With DFT-r2SCAN, we obtain for Li2O15P2U3 [I4_1/amd] an energy separation between the two highest valence bands of 0.00 eV.
Calculations on orthorhombic lanthanum scandate [Pnma] with DFT-r2SCAN yield an energy separation between the two highest valence bands of 0.00 eV.
With r2SCAN+rVV10, we obtain for C6H15Cu6NS5 [P-1] an energy separation between the two highest valence bands of 0.04 eV.
Calculations on In2O4Ra [P2_1/m] with DFT-r2SCAN yield an energy separation between the two highest valence bands of 0.00 eV.
Calculations on BaO9Si3Sr2 [P-1] with DFT-r2SCAN yield an energy separation between the two highest valence bands of 0.25 eV.
Calculations on Cs3Sr2Br4Cl3 [Imm2] with r2SCAN+rVV10 yield an energy separation between the two highest valence bands of 0.00 eV.
With DFT-r2SCAN, we obtain for lanthanum magnesium titanate (La2MgTiO6) [P2_1/c] an energy separation between the two highest valence bands of 0.00 eV.
Calculations on Cs2HgRb2Sb2 [R-3m] with r2SCAN+rVV10 yield an energy separation between the two highest valence bands of 0.25 eV.
With DFT-r2SCAN, we obtain for BaF5Y [C2/c] an energy separation between the two highest valence bands of 0.02 eV.
Calculations on C4H13Na5O16P2 [C2/c] with r2SCAN+rVV10 yield an energy separation between the two highest valence bands of 0.00 eV.
With r2SCAN+rVV10, we obtain for C10H16BrN3 [Cc] an energy separation between the two highest valence bands of 0.00 eV.
With DFT-r2SCAN, we obtain for AsF6Rb2Tl [R3] an energy separation between the two highest valence bands of 1.54 eV.
Calculations on C12H7Cl4NO2S [P-1] with r2SCAN+rVV10 yield an energy separation between the two highest valence bands of 0.00 eV.
Calculations on AuCdCsTe2 [Cmme] with r2SCAN+rVV10 yield an energy separation between the two highest valence bands of 0.04 eV.
With DFT-r2SCAN, we obtain for F2K2O5Pa2 [I4/mmm] an energy separation between the two highest valence bands of 0.00 eV.
With r2SCAN+rVV10, we obtain for C2H24Co2N22O8 [P-1] an energy separation between the two highest valence bands of 0.06 eV.